DFT results

With HSE06, we obtain for the Hf_B defect in c-BP (charge +1, Hf relaxed off the site) (remark: from a small supercell, whose images affect the defect strongly) an interatomic distance from Hf to each of its 3 nearest P among the neighbours of Hf and of its original site of 2.31 Å, a k_stretch(Hf–P) for the 3 nearest P neighbouring Hf or its starting site of 18.9 eV/Å², an interatomic distance from Hf to each of its 3 nearest B among the neighbours of Hf and of its original site of 2.56 Å, a k_stretch(Hf–B) for the 3 nearest B neighbouring Hf or its starting site of 2.7 eV/Å², a Hf–P distance (4th nearest P among the neighbors of Hf and of its original site) of 2.71 Å and a Hf–P stretching force constant for the 4th nearest P among the neighbors of Hf and of its initial site of 4.4 eV/Å².